First-principles data

Compound  System  Functional  Remark  Result
interstitial H in a stack of monoclinic ZrO2(010) between TiN(001) electrodes with 5.5 more O per nm²  3.3 Å inside the electrode from interface 1, 9.2×10¹³ per cm²  PBEsol  one site in one model; only metastable here; only its sign was checked against measurements  change in n-type Schottky barrier height, ΔSBH_n (positive with rising EWF) 0.01 eV
solid W(C2HF2N)(CO)5 (C2HF2N has SMILES [C-]#[N+]C(F)F)  molecular crystal, space group P-1, 2 formula units per primitive cell, hypothetical packing copied from the Cr analogue  rev-vdW-DF2  this method missed its lab check on differences between like compounds  ΔZPE of sublimation -4.5 kJ/mol
amorphous In-Ga oxide (In:Ga = 1:5)  Ga atom (bonded to 4 O; to 5 O without the defect; 2.14 Å from the defect) at an O vacancy (charge +2; the missing O was bonded to 3 Ga; nearest metals Ga at 2.1 Å, Ga at 2.6 Å, Ga at 2.7 Å, Ga at 3.1 Å and Ga at 3.4 Å)  LAK on r²SCAN geometries  such values missed their lab check; a learned potential made the glass; includes a lasting rearrangement of the glass  ⁷¹Ga NMR quadrupolar coupling parameter C_Q -21.8 MHz
the gas-phase reaction SnI4 + HF → SnFI3 + HI  -  ωB97M-V//PBE0-D3(BJ)  not checked against measurements  ΔrH(298 K) 50.2 kJ/mol; free energy change ΔG for the reaction at 298 K, 1 bar 43 kJ/mol; free energy change ΔG for the reaction at 500 K, 1 bar 37 kJ/mol; free energy change ΔG for the reaction at 700 K, 1 bar 31 kJ/mol
P21/c ZrO2 co-doped with 6.25% La on the cation sublattice and 3.12% H on the anion sublattice  zero stress, one Zr30La2O62H2 special quasirandom structure (SQS)  r²SCAN+rVV10  not checked against measurements  Hill bulk modulus, BH 154 GPa; modulus of rigidity (Hill average) 85 GPa
gas-phase dissociative ionization e⁻ + BH(NMe3) → BH⁺ + NMe3 + 2 e⁻  -  r²SCAN-D4//ωB97X-D3(BJ)  not checked against measurements; a ground state's spin is unsure  thermochemical onset at 0 K 10.63 eV
amorphous In-Ga-Zn oxide (In:Ga:Zn = 3:2:1)  In atom (bonded to 5 O; 3.62 Å from the defect) at interstitial H (charge -1; as H on metal; nearest metals In at 1.7 Å, In at 2.0 Å, Ga at 2.6 Å, Ga at 2.7 Å and Ga at 3.5 Å)  HSE06 on r²SCAN geometries  such values missed their lab check, which had only other elements; a learned potential made the glass; usually not the lowest form at this charge  ¹¹⁵In quadrupolar coupling constant C_Q -261 MHz
MeCpH adsorbed on Ir(111)  MeCpH: 1-methylcyclopentadiene  optB88-vdW//rev-vdW-DF2  the same calculation in rev-vdW-DF2 missed its lab check  adsorption energy E_ads (negative = bound) -2.39 eV; formation energy w.r.t. CH4(g) + H2(g) 4.06 eV
fcc Al(111) with one adsorbed N atom per cell  111 Å² surface cell  PBEsol + Boltzmann transport  the same calculation in r2SCAN missed its lab check  degree of diffuse electron scattering, 1 - p (0 when purely specular) 0.670; slope of film resistivity versus inverse thickness per surface, thick-film limit 5.98 μΩ cm nm; σd (diffuse scattering, per defect) 20.0 Å²; increase in ρt over the clean surface, normalized to 1 defect per nm² 1.78 μΩ cm nm
(0001) surface of ruthenium carrying 1.0 F per nm² on the terrace  etch step *RuO + *F → RuOF(g) (the Ru is an adatom, and takes F from the terrace), 1.01 nm² surface cell  r²SCAN+rVV10  the saddle may be that of another motion  zero-point vibrational energy correction to the activation barrier -0.02 eV
oxygen interstitial (O_i) in low-density amorphous InGaZnO4, density 5.24 g/cc  peroxide-type site, coordination in charge state 0: O_a (Ga 1.86 Å, In 2.18 Å), O_b (Zn 2.02 Å, In 2.18 Å)  DD-PBE0  a learned potential made the glass; not checked against measurements, and a related check on crystals missed; a single hole may be bound too weakly; one site in one model  Ec − ε(0/-1) 1.03 eV; Ec − ε(-1/-2) 1.76 eV; ε(0/-1) − Ev 2.69 eV; ε(-1/-2) − Ev 1.97 eV
gaseous SiMe2(NMe2)2  name: bis(dimethylamino)dimethylsilane  binary-encounter-Bethe (BEB) theory on Hartree-Fock orbitals with an ωB97M-V threshold  not checked against measurements  total ionization cross section at an incident electron energy of 8 eV 0.00438 Å²; total ionization cross section at an incident electron energy of 10 eV 0.468 Å²; total ionization cross section at an incident electron energy of 12 eV 1.12 Å²; total ionization cross section at an incident electron energy of 15 eV 2.84 Å²; total ionization cross section at an incident electron energy of 20 eV 8.09 Å²; total ionization cross section at an incident electron energy of 30 eV 16.1 Å²